{"formula": "RbScHgBr6", "sg": "P312", "xc": "r2SCAN meta-GGA", "volume [Å³/atom]": 37}
{"formula": "Mo4TaCN4", "sg": "P3m1, No. 156", "xc": "WC", "density of states within about 0.4 eV of the Fermi level [states/eV per atom]": 0.394}